First-principles data

1. clean TiN(100) surface, surface Ti atom (bonded to H and 5 N; 0.1 Å below the adsorbate-free surface's top heavy atom; one of 2 alike) beside intact adsorbed SiH3Cl, coverage 0.86 × 10¹⁴ cm⁻²: r²SCAN ΔSCF on r²SCAN+rVV10 geometries (remark: its lab check passed, but had no case like this; its calibration, in a metal, may not carry over; at best metastable, as a reacted form is lower) Ti 2p3/2 core-level binding energy relative to EF (calibrated against one experimental peak) 454.72 eV
2. a single Al adatom at a close-packed step of V(110): RPBE (remark: the same calculation in r2SCAN+rVV10 missed its lab check on barriers) Ea for hopping along the step foot 0.227 eV, interlayer hopping barrier Ea, upper step edge → lower terrace 0.989 eV, Eex for descent of the step (from the upper edge) 0.155 eV
3. Mg3CdTe4 (P-43m), Sb on Cd's site, an ordered alloy: HSE06 r_min(Sb–Te), charge state q = -1 2.98 angstrom, displacement of Sb from the lattice site in charge state -1 1.08 angstrom
4. alpha-quartz SiO2, (Zr_Si–Cu_i) defect complex, most stable configuration of each charge state: r²SCAN (remark: the supercell may bias an open shell's anisotropy; not checked against measurements) lowest principal value of the elastic dipole tensor for q = +2, EF = E_VBM (positive = expansive) -6.2 eV, intermediate principal component of the defect elastic dipole in charge state +2, Fermi energy at the valence-band maximum, positive for a defect that expands the host 3.4 eV, elastic dipole tensor, max. principal value (q = +2, EF at VBM, > 0 for expansion) 12.9 eV
5. zircon-type HfSiO4, (La_Hf–Y_Hf) defect complex, most stable configuration of each charge state: DD-r²SCAN (remark: the supercell may bias an open shell's anisotropy; not checked against measurements) algebraically smallest eigenvalue of Pij, the elastic dipole tensor, in the 0 charge state (positive if the crystal expands) 40.3 eV, median of the three elastic dipole tensor eigenvalues for the defect with charge 0 (positive when the crystal tends to expand) 40.6 eV, elastic dipole tensor, max. principal value (q = 0, > 0 for expansion) 51.5 eV
6. hydrolytic cleavage of the silicon–oxygen bond of the SiO2 model compound Si(OSiH3)F2-OSiH3 by H2O in an aqueous medium, pure water, 6 explicit water molecules added, via the associative pathway: ωB97M-V/C-PCM//B3LYP-D4 (remark: this method missed its lab check; the change with temperature is unreliable) lg(k/s⁻¹) per bond from Eyring theory in pure H2O at 80 °C 4.1, lg(k/s⁻¹) per bond from Eyring theory in pure H2O at 160 °C 3.9
7. Zn2SnO4 (P4122), Pd on Sn's site: DD-RSH-CAM r_min(Pd–O), charge state q = +2 1.97 angstrom, displacement of Pd from the lattice site in charge state +2 0.15 angstrom, r_min(Pd–O), charge state q = +1 1.95 angstrom, displacement of Pd from the lattice site in charge state +1 0.07 angstrom, r_min(Pd–O), charge state q = 0 1.97 angstrom, displacement of Pd from the lattice site in charge state 0 0.06 angstrom
8. hydroxylated monoclinic HfO2(-111), with 2.3 terminal OH and 2.3 bridging OH per nm², Zn atom (in HOZn; bonded to O, and to 2 O of the surface) of the adsorbed product of the step O-ZnEt* + H2O → O-Zn(OH)* + C2H6 (earlier: ZnEt2 binds at O-H and loses Et as C2H6), coverage 0.76 per nm²: HSE06 ΔSCF on r²SCAN+rVV10 geometries (remark: its lab check passed, but had no case like this; its calibration, in a metal, may not carry over; the product may have lower forms) Zn 2p3/2 BE (vs. E_vac of the adsorbate-free surface, one-point calibration to experiment) 1027.65 eV
9. gas-phase reaction of Sb(N(CH3)2)3 with HCl to form Sb(N(CH3)2)2Cl and HN(CH3)2: ωB97M-V//ωB97X-D3(BJ) molar reaction enthalpy ΔrH at T = 298 K -81.8 kJ/mol, ΔG_rxn (100 °C, 1 bar) -96.1 kJ/mol, ΔG_rxn (200 °C, 1 bar) -100.0 kJ/mol, ΔG_rxn (300 °C, 1 bar) -103.7 kJ/mol, ΔG_rxn (400 °C, 1 bar) -107.4 kJ/mol
10. O on N's site with added H near the interface of Al2O3 on GaN(0001), 0.9 Å deep in GaN, interface 1, Ga-face (0001) GaN/Al2O3: r²SCAN (remark: one site in one model; not checked against measurements) passivation reaction energy relative to H2 molecules, with the Fermi level at GaN midgap (negative if exothermic) 0.17 eV
11. a-In-Zn-O (cation ratio In:Zn = 2:1), In atom (bonded to 5 O and 1 H; to 6 O without the defect; 1.91 Å from the defect) at an O vacancy holding one H (charge -1; as H on metal; the missing O was bonded to 3 In; nearest metals In at 1.8 Å, In at 2.0 Å, In at 3.0 Å, In at 3.5 Å and Zn at 3.5 Å): LAK on r²SCAN geometries (remark: such values missed their lab check, which had only other elements; a learned potential made the glass; it may ionize in a larger cell; metals trap two of the electrons, and in HSE06 such forms are almost never as stable as charge +1; includes a lasting rearrangement of the glass) indium-115 quadrupolar coupling C_Q -142 MHz
12. Ir (Fm-3m, No. 225), [001] step on the (110) surface, non-reconstructed (650) vicinal slab, 1 ML step height, 14.9 Å terrace width: LDA on rescaled PBEsol geometries (remark: rough, as it depends on the slab's thickness; such dipoles came out smaller than the few measured ones) dipole moment per step-edge period μ_step (positive for a work function decrease) 0.049 D
13. In-Ga-Zn oxide (amorphous, 5:1:6 metal atomic ratio), O atom (of those within 4 Å) whose 1s level changes most at an O vacancy (charge +2): r²SCAN (remark: such values missed their lab check; a learned potential made the glass; some sites aren't minima in HSE06; some sites include a lasting rearrangement of the glass) site-averaged magnitude of C_Q for ¹⁷O (28 sites) 3.25 MHz, minimum absolute nuclear quadrupole coupling constant C_Q of oxygen-17 among 28 sites 0.96 MHz, greatest magnitude of C_Q = e²qQ/h for ¹⁷O among 28 sites 5.88 MHz, ¹⁷O C_Q magnitude std. dev. (1σ, 28 sites) 1.38 MHz, absolute value of C_Q(¹⁷O), averaged over the 3 sites with 2 In + 1 Zn coordination 4.45 MHz, average of abs(C_Q) for oxygen-17 over the 3 sites where it is bound to 4 In 2.57 MHz
14. tellurobismuthite (Bi2Te3), Au_i, chemical potentials referenced to the elemental phases: r²SCAN+rVV10 with HSE06 band edges (remark: a lower state may be missing; not checked against measurements) formation energy with the Fermi level at midgap 0.81 eV, defect charge state q (EF at midgap) 1 e
15. dissociation of adsorbed Si3H8 into SiH3SiH2SiH2* and H* on Si-terminated CoSi2(111) bearing 1.8 PF3 per nm², periodic surface cell of 1.12 square nanometres: RPBE//rev-vdW-DF2 reverse reaction barrier with respect to separately adsorbed products 1.36 eV, transition-state energy relative to the gas-phase reactant 1.01 eV
16. amorphous phase of Y2O3, one Ar atom, at one cell's bottleneck, in a ring of 5 Y and 5 O atoms, centred 1.91 Å from the nearest atom of the undisturbed glass, closest contact Ar to O 2.38 Å: r²SCAN+rVV10 (remark: a learned potential made the glass; bonds of the glass change) hop length d over the migration barrier 4.1 angstrom, maximum net displacement of a glass atom in the jump over the barrier 1.2 angstrom, single-jump Ea from the less stable side (coarser settings) 0.92 eV, saddle-point energy of that single hop relative to its lower-energy endpoint (lower-precision settings) 1.93 eV